Simulation summary

Formula  System  Method  Shortest O-Mo distance [Å]  Bader charge of the O solute [e]  Voronoi volume of the O solute [Å³]
interstitial O at the asymmetric Σ51 (1 -4 0)/(-10 -2 7) GB (48.9°) in bcc Mo  site ranked 89 of 121 from the most stable by a learned potential, 0.81 solute atoms per nm²  r2SCAN  1.93  -1.24  11.9